## gas-phase protolysis Rh(MeCp)(chd) + HCOOH → Rh(HCOO)(chd) + MeCpH, MeCpH: 1-methylcyclopentadiene, chd: 1,3-cyclohexadiene
ωB97X-D3(BJ) results
entropy of reaction at 298 K and 1 bar: 18.8 J/(mol K)
ΣZPE(products) − ΣZPE(reactants): -3.1 kJ/mol

## TiN (space group Fm3̄m), ordered alloy with B on 1 of 8 N sites, neutral Ti8N7B cell of symmetry Fm-3m, in tension along [100], other stresses relaxed
r2SCAN results
true tensile stress σ at ε = 15%: 30.9 GPa
true tensile stress σ at ε = 17.5%: 30.5 GPa
true tensile stress σ at ε = 20%: 29.6 GPa

## amorphous In-Ga-Zn-O (In:Ga:Zn = 1:1:2), O atom (neighbours Ga at 1.89 Å (which has 4 O), Zn at 2.01 Å (4 O), Zn at 2.02 Å (4 O), Zn at 2.20 Å (4 O); 2.74 Å from the defect) at an O vacancy holding two H (charge 0; as two H on metals; the missing O was bonded to 1 In, 1 Ga and 2 Zn; nearest metals In at 2.1 Å, Zn at 2.1 Å, Zn at 2.1 Å, Ga at 2.5 Å and Zn at 3.4 Å)
r2SCAN ΔSCF results
remark: not checked against measurements; a learned potential made the glass
O 1s binding energy relative to the average for oxygen in the defect-free film: 0.18 eV

## amorphous In-Ga-Zn-O (In:Ga:Zn = 2:3:1), Ga atom (neighbours O at 1.80, 1.82, 1.90 and 1.92 Å; nearest metal In at 3.00 Å), quenched sample no. 3, free of defects
r2SCAN ΔSCF results
remark: not checked against measurements; a learned potential made the glass
Ga 2p binding energy relative to the average for gallium in the defect-free film: 0.03 eV

## alpha-GaN, arsenic–beryllium complex (As_N–Be_Ga), lowest-energy structure taken separately for each charge
HSE06 results
remark: not checked against measurements
lowest principal value of the defect elastic dipole, q = -1, Fermi energy at the valence-band maximum (expansion positive): 9.4 eV
P2 (principal elastic dipole components ordered P1 ≤ P2 ≤ P3, positive = expansive), q = -1, EF = E_VBM: 11.9 eV
highest elastic dipole principal value for the defect with charge -1, Fermi level at the top of the valence band (expansion positive): 14.6 eV

## cubic Y₂O₃, nitrogen–silicon complex (N_O–Si_Y), defect charge +2, Y site with CN = 6, host d(Y–O) = 2.25–2.33 Å
r2SCAN results
remark: such values missed their lab check, which had only other elements
initial-state Y 3d core-level shift ΔEB with respect to the perfect crystal for the atom at 2.8 Å from the defect centre: 0.47 eV
initial-state Y 3d core-level shift ΔEB with respect to the perfect crystal for the atom at 3.0 Å from the defect centre: 0.67 eV
initial-state Y 3d core-level shift ΔEB with respect to the perfect crystal for the atom at 3.2 Å from the defect centre: 0.83 eV
initial-state Y 3d core-level shift ΔEB with respect to the perfect crystal for the atom at 3.7 Å from the defect centre: 0.68 eV
initial-state Y 3d core-level shift ΔEB with respect to the perfect crystal for the atom at 3.8 Å from the defect centre: 1.03 eV
initial-state Y 3d core-level shift ΔEB with respect to the perfect crystal for the atom at 3.9 Å from the defect centre: 0.71 eV

## 4-atom Ru cluster adsorbed on Si(111) whose top Si atoms each carry one CH₃, unreacted with the surface
r2SCAN+rVV10 results
remark: this method missed its lab check; may include a change of the surface itself; an atom lies within the surface; the lowest form lies wholly beneath the top layer; the two forms lie at unlike depths, so it's no preference of shape; the flat form isn't level
ΔE(upright or heaped − flat-lying): 11.90 eV

## β-Si₃N₄ (space group P6₃/m), hafnium–oxygen complex (Hf_Si–Oᵢ), total magnetic moment 1 μB for q = -1 and 0 μB for q = -2, metastable configuration at q = -2
HISS + one-dimensional multiphonon theory with HSE06 coupling results
remark: one charge is never the lowest (negative U); such values missed their lab check badly, and real capture can be far faster
σn (direct multiphonon, 300 K, q = -1): 1.8e-24 cm²